Simulation summary

We ran r²SCAN on LaSbO4 [C2/c] and found that its calculated minimum vertical band gap is 3.388 eV.

We ran HSE on Ga4P3Sb [Amm2] and found that its calculated minimum vertical band gap is 0.830 eV.

We ran GW (G₀W₀@r2SCAN) on ordered GaP₀.₈Sb₀.₂ [I4̄m2] and found that its calculated minimum vertical band gap is 1.561 eV.

When ordered Cd₀.₄Zn₀.₆S₀.₈Se₀.₂ [Imm2] is calculated with HSE, the calculated minimum vertical band gap is 2.346 eV.

We ran DD-PBE0 on Rb₂ThCl₄IBr [Cm] (in the unit cell of Cs₂ThCl₄IBr) and found that its calculated minimum vertical band gap is 7.153 eV.

When ZrSSe [P3m1] (external pressure of 3 GPa) is calculated with PBE0, the calculated minimum vertical band gap is 2.525 eV.

We ran r²SCAN on ordered Mg₀.₄Cd₀.₄Hg₀.₂Te [R3m] (under biaxial strain of -2.4% in the (0001) plane) and found that its calculated minimum vertical band gap is 0.975 eV.

When ordered Rb₀.₅K₀.₅F [R3̄m] is calculated with rSCAN, the calculated minimum vertical band gap is 6.451 eV.

We ran AM05 on ordered SrS₀.₅Te₀.₅ [R3m] and found that its calculated minimum vertical band gap is 2.348 eV.

When RbNa₂AuO₂ [Pnnm] is calculated with r2SCAN0, the calculated minimum vertical band gap is 4.463 eV.

When ZnSn₂C₃N₆ [C2/m] (external pressure of 16 GPa) is calculated with HISS+SOC, the calculated minimum vertical band gap is 1.794 eV.

We ran TPSSh on In₂TiF₆ [C2/m] (under +4.5% shear between [001] and [010]) and found that its calculated minimum vertical band gap is 2.193 eV.